Calculated properties

Task: estimate the LC-ωPBE-D3(BJ)/SMD//B3LYP-D4 with no outer waters result for the aqueous conversion of [ZrCl3(H2O)4]⁺ (pentagonal bipyramidal, singlet) to [ZrCl3(H2O)3]⁺ (octahedral, singlet) (balanced by liquid water) (remark: not checked against measurements).
Answer: standard Gibbs energy change (ΔG°, 25 °C) 3.5 kJ mol⁻¹

Q: What does rev-vdW-DF2 give for Al(CH3CH(CH2)CH3)2F on Al-terminated γ-TiAl(110)?
A: The vibrational zero-point energy change accompanying adsorption is -0.01 eV, the net adsorbate charge (Bader partitioning of the electron density) is -0.90 e, the work function shift on adsorption at 1 adsorbate per 1.83 nm² is -0.06 eV and the wavenumber of the stiffest harmonic adsorbate mode is 3023 1/cm.